| crystal | space group | case | method | remark | result | experimental value |
|---|---|---|---|---|---|---|
| intermetallic NbNi5 | Cmmm | - | r2SCAN+rVV10 | - | D(E) averaged from about 0.2 eV below to about 0.2 eV above E_F 0.831 states/eV per atom | - |
| Br2 Ca1 F4 Sb1 Tl1 | C2 | - | DFT-r2SCAN | doubtful | harmonic average of the effective mass of holes over crystal directions 1.021 m₀ | - |
| intermetallic WPt2Ni | I4/mmm | - | AM05 | - | D(E) averaged from about 0.2 eV below to about 0.2 eV above E_F 0.687 states/eV per atom; mean carrier speed at the Fermi energy 3.490 10⁵ m/s | - |
| lithium niobate-type ZnGeO3 | - | - | rSCAN | doubtful: it includes the strain energy of another functional's geometry | formation energy -1.74 eV per atom | - |
| vanadium niobium germanide V4NbGe4 | I4/m | - | DFT (LDA) | doubtful: it includes the strain energy of another functional's geometry | formation energy 0.03 eV per atom | - |
| sodium iridium telluride NaIrTe2 | R3m | - | DFT-r2SCAN | doubtful: two programs disagree under PBEsol | formation energy -0.57 eV per atom | - |
| intermetallic TiWAl | Cmcm | in the unit cell of VWAl | DFT-r2SCAN | - | D(E) averaged from about 0.2 eV below to about 0.2 eV above E_F 0.716 states/eV per atom; direction-averaged Drude plasma frequency 4.668 eV; direction-averaged ρλ 9.819 10⁻¹⁶ Ω m² | - |
| intermetallic Mg3Hf2Zr4In3 | P-1 | - | DFT-PBEsol | - | formation energy -0.18 eV per atom | - |
| Au2 S2 Se2 Si1 Zn1 | C2 | - | DFT-HSE06 | doubtful: it relaxed to a cell whose proportions differ from the given one's by over 8% | transverse acoustic velocity v_T in polycrystalline form 1.631 km s⁻¹; elastic-constant Debye temperature T_D 189.6 K | - |
| Ge1 Mg2 N4 Pb1 | Pmn2_1 | - | DFT (LDA) | - | computed band-gap energy 0.75 eV | - |
| sodium gallium iodide Na3GaI4 | I4/mmm | - | PET-OMat-S (machine-learned potential) | - | elastic stiffness coefficient c44 6.22 GPa; Poisson's ratio from the Hill-averaged bulk and shear moduli 0.275; isotropic aggregate V_P 2.668 km s⁻¹; transverse acoustic velocity v_T in polycrystalline form 1.487 km s⁻¹; elastic-constant Debye temperature T_D 150.0 K | - |
| tetragonal SrRuO3 | I4/mcm | +2% uniaxial deformation along [001] | DFT-r2SCAN | - | unit cell dimension a 5.482 Å; cell parameter along the c axis 8.136 Å; mass density 6.430 g cm⁻³; average nearest-neighbour interatomic distance 2.104 Å; shortest O–neighbor distance in the first coordination shell 1.974 Å; largest O–ligand distance in the first coordination shell 2.034 Å | unstrained SrRuO3 (orthorhombic perovskite, Pnma): density = 6518 kg/m³ |
| Sc2AsPSe8 | C2 | - | r2SCAN+D3(BJ) | - | formation energy -0.74 eV per atom | - |
| intermetallic Mo2Al3 | Fdd2 | - | DFT-PBEsol | - | lowest optical-branch frequency at the BZ center (negative for an imaginary mode) 56.59 cm^-1; electron-phonon coupling constant λ 0.686; electron mean free path λ (300 K) 1.871 nm | - |
| strontium cadmium iodide Sr2CdI6 | P-31m | at p = 1.5 GPa | rev-vdW-DF2 | - | lowest optical-branch frequency at the BZ center (negative for an imaginary mode) 12.72 cm^-1 | - |
| strontium ruthenium silver nitride Sr2RuAgN | P4/mmm | - | HSE03 | - | average volume per atom 22.5 Å^3/atom | - |